Relaxed structures from a DFT study of an N vacancy near the interface of Si3N4 on Si(111)

They can include metastable forms and reference structures, such as a clean host or a free molecule. Learned potentials proposed many of the starting structures, and made any amorphous part.

A periodic cell (H50N165Si344, net moment 1 μB), relaxed in HSE06:
559
Lattice="11.5491 13.3358 0 -11.5491 13.3358 0 -0.9832 0.6514 26.3475" pbc="T T T"
Si 1.614 3.394 0.496
Si -4.112 6.506 0.451
Si -0.401 6.692 0.451
Si 1.614 16.721 0.503
Si -4.112 19.84 0.456
Si -0.401 20.02 0.468
Si 3.612 6.929 0.551
Si 1.782 10.187 0.621
Si 3.614 20.259 0.57
Si -5.854 10.204 0.709
Si 5.686 10.206 0.712
Si -0.325 13.65 0.73
Si 11.226 13.657 0.731
Si -6.264 16.938 0.705
Si 5.285 16.935 0.705
Si 1.781 23.521 0.655
Si -8.056 13.526 0.773
Si 3.492 13.521 0.759
Si -2.223 10.236 0.92
Si -2.227 23.574 0.929
Si -2.2 3.392 0.995
Si -2.198 16.721 0.997
Si 7.485 13.519 1.146
Si 1.646 5.694 1.179
Si -0.225 9.004 1.246
Si -4.059 13.52 1.152
Si 1.647 19.021 1.188
Si -0.231 22.335 1.26
Si -4.066 8.852 1.392
Si 7.478 8.852 1.388
Si 3.68 9.106 1.442
Si -7.861 9.104 1.451
Si -9.972 12.4 1.493
Si -6.079 12.402 1.548
Si 1.578 12.395 1.485
Si -6.103 19.103 1.52
Si 5.451 19.098 1.526
Si -2.213 5.671 1.588
Si 5.465 12.403 1.553
Si -8.056 15.724 1.57
Si 3.494 15.716 1.57
Si -4.279 15.814 1.612
Si 7.267 15.812 1.61
Si -2.216 19.001 1.593
Si -0.22 2.421 1.72
Si -0.22 15.746 1.723
Si -2.112 12.421 1.801
Si 9.434 12.428 1.796
Si 1.671 5.699 3.668
Si -0.22 9.018 3.71
Si 1.674 19.026 3.67
Si -0.22 22.35 3.715
Si -4.095 8.982 3.796
Si 7.451 8.983 3.791
Si 3.634 9.059 3.81
Si 3.641 22.392 3.813
Si -2.193 5.718 3.929
Si -9.914 12.398 3.864
Si -6.058 12.408 3.891
Si 1.633 12.395 3.862
Si 5.482 12.409 3.896
Si -7.985 15.726 3.916
Si 3.558 15.721 3.918
Si -2.192 19.049 3.931
Si -6.035 19.088 3.884
Si 5.516 19.085 3.889
Si -0.241 2.393 4.032
Si -0.24 15.715 4.034
Si -4.154 15.755 3.951
Si 7.384 15.753 3.953
Si -2.118 12.39 4.084
Si 9.43 12.395 4.078
Si 1.694 7.913 4.543
Si 1.699 21.242 4.535
Si 3.57 4.624 4.628
Si -2.142 7.954 4.624
Si -4.119 11.248 4.609
Si -7.972 11.273 4.616
Si 3.57 11.273 4.625
Si 7.426 11.25 4.599
Si 3.572 17.955 4.634
Si -2.145 21.287 4.619
Si -0.227 4.643 4.665
Si -6.02 7.957 4.679
Si 5.526 7.96 4.672
Si -0.21 11.209 4.692
Si -9.874 14.596 4.743
Si -6.055 14.622 4.715
Si 5.481 14.619 4.73
Si -4.128 17.964 4.711
Si -0.227 17.965 4.656
Si 7.423 17.964 4.715
Si -0.212 24.547 4.682
Si -2.211 14.637 4.763
Si 1.675 14.588 4.756
Si 9.336 14.644 4.75
Si 1.692 7.92 6.946
Si 1.696 21.245 6.93
Si -0.255 4.628 7.038
Si -2.166 7.946 6.992
Si -6.031 7.957 7.032
Si 5.516 7.958 7.026
Si -7.953 11.274 6.961
Si -4.13 11.276 6.987
Si -0.231 11.27 7.036
Si 3.584 11.275 6.974
Si 7.414 11.278 6.975
Si -7.962 17.938 7.013
Si -0.253 17.944 7.021
Si 3.589 17.935 7.022
Si -2.167 21.277 6.982
Si -0.231 24.605 7.022
Si -4.107 4.618 7.059
Si -9.869 14.607 7.087
Si -6.028 14.617 7.068
Si -2.205 14.612 7.114
Si 1.676 14.601 7.106
Si 5.495 14.613 7.088
Si 9.339 14.622 7.098
Si -4.106 17.952 7.054
Si -2.189 10.175 7.733
Si -2.193 23.511 7.709
Si 1.694 23.478 7.719
Si 1.656 3.51 7.843
Si -4.108 6.844 7.797
Si 3.607 6.81 7.797
Si -0.232 6.851 7.795
Si 1.687 10.15 7.755
Si -6.044 10.185 7.81
Si 5.5 10.187 7.803
Si -11.808 13.512 7.839
Si -7.935 13.47 7.803
Si 3.607 20.145 7.803
Si -4.109 20.178 7.787
Si -0.231 20.163 7.759
Si -2.187 3.503 7.867
Si -4.131 13.481 7.892
Si -0.257 13.505 7.873
Si 3.59 13.456 7.856
Si 7.409 13.489 7.869
Si -6.019 16.847 7.851
Si -2.187 16.834 7.866
Si 1.657 16.845 7.854
Si 5.532 16.846 7.865
Si -2.193 23.512 10.031
Si 1.693 23.511 10.043
Si -4.131 6.831 10.147
Si -2.192 10.18 10.061
Si 1.686 10.184 10.089
Si -7.915 13.46 10.136
Si -4.13 20.162 10.135
Si -0.23 20.151 10.107
Si -2.202 3.478 10.243
Si 1.643 3.51 10.216
Si 3.627 6.778 10.163
Si -0.235 6.853 10.157
Si -6.046 10.185 10.176
Si 5.498 10.184 10.166
Si 3.587 13.437 10.209
Si -11.802 13.545 10.208
Si -5.986 16.842 10.232
Si -2.203 16.812 10.242
Si 5.566 16.841 10.25
Si 1.646 16.852 10.23
Si 3.627 20.119 10.172
Si -4.134 13.468 10.297
Si -0.259 13.537 10.253
Si 7.4 13.48 10.26
Si -0.248 22.411 10.716
Si -7.985 9.022 10.842
Si 3.567 9.012 10.842
Si -0.252 9.121 10.819
Si -7.939 15.694 10.831
Si 3.609 15.691 10.842
Si -4.096 22.398 10.831
Si -2.19 5.74 10.876
Si -4.095 9.063 10.862
Si -9.852 12.391 10.878
Si 9.376 12.364 10.881
Si -2.19 19.073 10.869
Si 1.683 5.744 10.993
Si -2.16 12.346 10.954
Si 1.645 12.366 11.021
Si 1.686 19.089 11.014
Si -0.278 2.435 11.113
Si -6.073 12.359 11.126
Si 5.479 12.357 11.122
Si -0.277 15.778 11.124
Si -5.995 19.052 11.095
Si 5.552 19.057 11.107
Si -4.11 15.686 11.15
Si 7.448 15.682 11.163
Si -0.276 22.415 13.004
Si -0.282 9.174 13.135
Si -7.945 15.688 13.128
Si 3.609 15.701 13.136
Si -4.142 22.413 13.146
Si -2.184 5.804 13.192
Si 3.489 9.015 13.154
Si -4.145 9.084 13.185
Si 9.395 12.34 13.202
Si -9.867 12.449 13.214
Si -2.189 19.137 13.189
Si 3.478 22.382 13.156
Si -2.08 12.288 13.289
Si 1.771 5.767 13.367
Si 1.661 12.427 13.405
Si 1.778 19.144 13.403
Si -0.3 2.553 13.547
Si -5.943 19.055 13.537
Si -6.133 12.317 13.562
Si 5.439 12.315 13.553
Si -4.104 15.649 13.61
Si 7.471 15.638 13.638
Si -0.303 15.91 13.554
Si 5.603 19.077 13.551
Si -2.17 8.047 13.897
Si -2.179 21.378 13.876
Si -0.188 24.589 13.889
Si -6.112 8.095 14.01
Si 5.462 8.064 13.992
Si 7.478 11.239 14.015
Si -4.071 11.255 14.038
Si -9.879 14.7 14.027
Si 1.676 14.722 14.047
Si 1.535 8.008 14.059
Si -7.897 17.814 14.085
Si 3.655 17.829 14.09
Si 1.53 21.402 14.078
Si -0.25 4.998 14.191
Si -8.15 11.121 14.179
Si 3.459 11.093 14.171
Si -0.249 18.372 14.207
Si -3.909 4.652 14.333
Si -2.058 14.429 14.254
Si 9.532 14.392 14.297
Si -6.235 14.552 14.338
Si 5.322 14.551 14.338
Si -3.904 17.982 14.333
Si -0.034 11.226 14.517
H -3.938 11.045 15.512
H 7.659 11.039 15.485
N -1.824 8.18 15.613
N 5.459 8.616 15.633
N -6.174 8.691 15.635
N -1.875 21.554 15.595
N 0.151 24.56 15.628
N -9.598 14.799 15.735
N -8.016 17.228 15.693
N 3.555 17.237 15.696
N -0.536 5.81 15.809
N 1.122 8.263 15.815
N 3.113 10.371 15.79
N -8.548 10.454 15.817
N 1.955 14.843 15.753
H -4.428 15.45 15.808
H 7.111 15.473 15.798
N -0.547 19.211 15.817
N 1.033 21.77 15.796
N 9.844 13.576 15.857
N -1.825 13.751 15.859
N -3.454 4.786 16.026
H -2.154 9.047 16.023
N -3.445 18.117 16.027
H -2.186 22.446 15.964
N -6.775 14.592 16.064
N 4.784 14.575 16.065
H -5.428 8.342 16.229
Si 1.438 9.966 16.203
H -5.352 21.557 16.208
Si -0.387 7.535 16.317
Si -8.213 15.592 16.307
Si 3.36 15.603 16.312
Si -0.426 20.954 16.312
Si 1.329 23.444 16.323
H -10.021 14.131 16.383
H 1.579 14.11 16.356
Si -0.708 12.49 16.499
Si -1.833 4.974 16.63
Si 4.392 9.51 16.626
Si -7.253 9.572 16.636
Si -1.827 18.347 16.644
H -0.303 3.151 16.67
H -0.279 16.529 16.676
Si -0.583 25.729 16.663
N -4.372 15.551 16.82
N 7.164 15.575 16.809
N -1.275 3.359 16.857
N -1.244 16.745 16.887
Si 8.767 13.359 17.201
Si -2.858 13.452 17.199
N -4.554 13.026 17.284
N 7.047 13.008 17.268
Si -4.422 17.254 17.261
Si 7.113 17.267 17.263
Si -7.507 17.727 17.282
Si 4.047 17.745 17.287
Si -5.63 14.494 17.382
Si 5.947 14.485 17.373
H 3.29 7.586 17.51
H -3.354 7.878 17.524
H 3.529 12.34 17.479
N -5.899 17.919 17.504
N 5.651 17.957 17.514
H 3.232 20.962 17.526
H -3.359 21.247 17.545
N -1.933 11.955 17.58
H -8.032 12.416 17.585
N 0.629 13.01 17.57
H 2.029 5.458 17.662
N 5.261 10.541 17.677
N -6.337 10.569 17.691
N -10.899 13.055 17.733
H 2.016 18.771 17.679
N -1.877 25.243 17.669
N 3.706 8.471 17.785
N 3.656 21.843 17.802
N 0.955 10.381 17.869
N -8.288 16.215 17.892
N 3.279 16.23 17.892
N 2.964 5.534 18.042
N -0.685 8.108 18.034
Si -4.947 11.508 18.043
Si 6.63 11.501 18.043
H 0.372 13.894 18.004
N 2.953 18.878 18.047
N -0.702 21.498 18.045
N 0.994 23.739 18.023
N -1.975 5.794 18.14
H -11.25 13.88 18.211
N -1.987 19.162 18.154
Si -1.904 2.703 18.295
Si -1.88 16.058 18.308
Si -2.264 7.421 18.379
N 3.211 12.112 18.414
N 9.389 14.366 18.441
Si -2.269 20.788 18.398
N -3.698 10.364 18.503
N 7.865 10.361 18.54
N -8.329 12.156 18.518
N -2.155 14.389 18.453
N -3.372 3.604 18.644
Si 1.535 11.913 18.584
N -3.359 16.951 18.645
Si -9.995 11.936 18.714
H -1.471 5.365 18.907
H -1.522 18.715 18.934
Si 0.094 9.338 18.965
N -6.426 14.77 19.02
N 5.137 14.775 19.008
Si 0.093 22.677 19.042
Si 4.448 11.145 19.138
Si -2.303 11.24 19.07
Si -2.297 24.552 19.145
H 0.149 3.509 19.161
Si -7.1 11.153 19.189
H 0.147 16.876 19.198
Si -7.107 8.383 19.306
Si 4.455 8.372 19.305
N -0.597 2.887 19.44
N -5.414 8.112 19.363
N -5.405 21.443 19.383
N -5.662 12.057 19.5
N 5.871 12.068 19.465
H -4.216 14.431 19.549
H 7.33 14.413 19.532
Si -7.788 15.897 19.456
Si 3.773 15.901 19.452
N -0.582 16.227 19.461
Si -4.192 9.251 19.654
Si -4.195 22.588 19.683
Si 3.087 5.58 19.752
Si 3.09 18.917 19.757
N -1.189 10.177 19.935
Si -2.858 14.009 19.949
Si 8.686 14 19.947
H -9.911 15.079 19.931
H 1.623 15.142 19.905
N -3.064 7.776 19.974
N -3.061 21.118 20.002
N -1.197 23.494 20.012
Si -3.754 4.172 20.176
N 3.714 7.127 20.158
N 4.13 9.815 20.242
Si -5.968 13.582 20.17
Si 5.591 13.588 20.155
Si -3.75 17.508 20.179
N 3.716 20.465 20.161
N -4.931 5.413 20.296
N 1.203 9.021 20.276
N -7.423 9.811 20.273
N 1.509 11.969 20.34
N -2.957 12.328 20.272
N 8.59 12.326 20.317
N -7.478 17.499 20.276
N 4.075 17.501 20.278
N -4.929 18.749 20.302
N -10.042 11.965 20.448
N 1.187 22.336 20.357
N 1.527 6.115 20.527
Si -4.71 7.015 20.464
N -9.106 15.324 20.501
N 2.439 15.328 20.482
N 1.538 19.443 20.547
Si -4.702 20.349 20.483
Si 2.198 7.703 20.804
H -2.46 7.884 20.795
Si 2.209 21.026 20.838
H -2.455 21.225 20.82
N -2.261 4.521 20.934
N -2.258 17.854 20.942
Si -1.174 3.157 21.011
Si -1.172 16.485 21.032
N -4.345 9.93 21.19
N 7.198 9.936 21.215
N 4.368 12.985 21.24
N -2.375 15.146 21.171
N 9.17 15.151 21.156
N -4.772 16.57 21.232
N 6.776 16.572 21.235
Si -6.034 17.749 21.228
Si 5.515 17.752 21.228
Si 1.358 10.505 21.294
N -7.179 12.965 21.268
Si 1.362 23.821 21.376
Si -8.781 12.513 21.621
Si 2.756 12.539 21.552
N -4.972 13.985 21.564
N 6.58 13.985 21.557
Si -1.333 10.112 21.726
Si -3.815 11.548 21.672
Si 7.736 11.548 21.712
N 0.336 3.92 21.789
N 0.347 17.25 21.802
Si -1.337 23.438 21.788
Si 0.667 5.581 21.898
Si 0.672 18.911 21.914
Si -7.781 9.649 22.038
Si 3.754 9.67 22.004
Si -3.937 15.294 21.975
Si 7.613 15.295 21.974
N -5.009 7.355 22.137
Si -9.467 15.301 22.213
Si 2.065 15.315 22.196
N -5.017 20.692 22.152
N -8.807 10.938 22.339
N 2.728 10.965 22.266
N 2.699 8.292 22.352
N 2.721 21.603 22.385
Si -2.113 5.041 22.522
N -0.837 6.21 22.518
Si -4.94 8.98 22.526
N 0.154 10.441 22.458
N -2.424 11.175 22.548
Si -2.114 18.376 22.529
N -0.834 19.542 22.53
Si -4.963 22.317 22.54
N 0.146 23.773 22.523
Si -6.055 13.138 22.569
Si 5.481 13.144 22.552
N -2.434 24.501 22.601
N -1.929 8.708 22.717
N 2.417 13.687 22.73
N -9.119 13.681 22.772
N -1.94 22.033 22.76
N -6.348 18.319 22.876
N 5.197 18.323 22.874
N 5.06 9.564 23.048
N -5.014 11.885 22.984
N 6.518 11.894 22.992
H 2.608 5.501 23.106
N -6.463 9.549 23.058
H 2.604 18.826 23.128
N -10.94 15.266 23.194
N 0.599 15.26 23.194
N 3.327 16.036 23.246
N -3.484 5.514 23.32
N 1.688 5.901 23.275
N -8.207 16.03 23.256
N -3.483 18.849 23.327
N 1.685 19.227 23.297
N -1.596 3.612 23.398
Si -5.082 6.116 23.386
N -1.595 16.945 23.399
Si -5.082 19.448 23.395
Si 0.102 3.532 23.49
Si 0.104 16.864 23.502
Si -1.067 7.491 23.633
Si -2.634 9.936 23.743
N -3.738 15.242 23.673
N 7.811 15.24 23.672
Si -1.067 20.813 23.658
Si 1.967 7.562 23.756
Si 1.969 20.886 23.782
Si -2.656 23.255 23.787
N -6.578 13.906 24.013
N 4.955 13.91 23.993
Si -8.244 14.415 24.031
Si 3.288 14.411 24.003
Si -7.146 17.188 24.008
Si 4.396 17.188 24.003
N 0.42 8.228 24.109
N -4.245 9.54 24.052
Si 0.19 9.965 24.128
Si -5.591 10.654 24.057
Si 5.931 10.662 24.059
N 0.42 21.547 24.141
N -4.279 22.876 24.071
Si 0.178 23.281 24.18
Si -2.421 2.674 24.586
Si -5.188 14.862 24.567
Si 6.352 14.857 24.556
Si -2.421 16.004 24.588
N -1.375 10.187 24.864
H 2.02 11.215 24.937
Si 0.589 15.045 24.899
Si -10.953 15.058 24.902
N -5.945 16.317 24.889
N 5.598 16.314 24.879
N -1.392 23.497 24.909
Si -3.186 5.71 25
H 3.888 8.015 24.951
H -9.545 11.207 24.959
Si -3.188 19.038 25.009
H 3.894 21.331 24.97
N -1.862 6.886 25.118
N -1.862 20.209 25.137
N 0.636 3.499 25.163
N -4.807 6.458 25.15
N 2.958 7.665 25.155
N 1.129 10.842 25.233
H -6.582 12.248 25.214
H 4.94 12.256 25.216
N 0.634 16.822 25.172
H -5.261 16.99 25.229
H 6.282 16.987 25.218
N -4.807 19.787 25.157
N 2.961 20.991 25.177
H -1.416 11.111 25.274
H -8.161 18.912 25.319
H 3.382 18.905 25.324
N 1.119 24.168 25.269
H -1.432 24.422 25.316
N -1.191 1.481 25.354
N -6.464 11.248 25.375
N 5.057 11.255 25.376
N -9.382 14.335 25.386
N 2.163 14.32 25.37
N -1.195 14.807 25.353
N -7.664 18.033 25.394
N 3.884 18.029 25.394
N -3.001 4.043 25.594
H -3.881 13.323 25.613
H 7.655 13.314 25.605
N -2.999 17.372 25.597
H -3.401 11.273 25.831
H 8.144 11.273 25.839
N -4.474 14.1 25.869
N 7.053 14.085 25.859
